Ba3La (Pm-3m); r2SCAN (remark: doubtful); resistivity at 300 K: 220.8 μΩ cm
InNaSe2 (P-3m1); DD-r2SCANH; calculated band gap: 2.40 eV
CoZn (Pm-3m); optPBE-vdW; volume: 12.1 Å³/atom
4H-SZn, -2.4% uniaxial strain along [11-20]; r2SCAN; energy relative to the unstrained cell: 3.543 meV/atom; uniaxial stress, positive in tension: -2.430 GPa
AcCsO2 (P63/mmc); PBEsol; static dielectric constant: 18.4
Sc2Cu2GeSn (P3m1); r2SCAN (remark: doubtful); resistivity at 300 K: 25.0 μΩ cm
NO3Sr2Ta (Cmcm), -3.6% biaxial strain in the (010) plane, other dimensions held; PBEsol (remark: doubtful); mean electronic relative permittivity: 6.049; long-wavelength refractive index (mean over directions): 2.460
Ge2MgSrZn2 (P-3m1), -0.8% biaxial strain in the (0001) plane; PET-MAD-S 1.6 (machine-learned potential); lowest optical phonon at the zone centre (negative if imaginary): 72.78 cm⁻¹
Sb2SnY (P4/mmm); r2SCAN (remark: doubtful: the cell and its end members may not have kept one structure); energy of mixing from SnSb and YSb in the Fm-3m structure: 112.3 meV/atom
Al3As2Ga2P3 (R3m); HSE06; calculated band gap: 1.92 eV
AgCr2O8Sc (I-4m2); mBJ; calculated smallest direct gap: 1.048 eV
ordered Ti0.5Zr0.5C (R-3m); r2SCAN; density: 5.828 g/cm³; mean distance to the nearest neighbour: 2.242 Å; lattice constant a: 3.209 Å; lattice constant c: 15.63 Å; mean distance from the Zr site to its 6 nearest neighbours: 2.313 Å
Al7As2Sb5 (R3m); DD-RSH-CAM; calculated band gap: 1.05 eV
BeCs2K2Sb2 (R-3m); PET-MAD-S 1.6 (machine-learned potential); shear modulus (Hill average): 3.32 GPa; Young's modulus (Hill average): 9.11 GPa; elastic constant C11: 17.99 GPa; elastic constant C12: 8.27 GPa; elastic constant C13: 6.44 GPa; elastic constant C33: 27.34 GPa
Nb4Ta3 (I4/mmm), -2.4% biaxial strain in the (001) plane; PET-OMAD-S (machine-learned potential); energy relative to the unstrained cell: 9.095 meV/atom; mean in-plane stress, positive in tension: -3.998 GPa
BiHgNaSr (F-43m); vdW-DF2; volume: 33.6 Å³/atom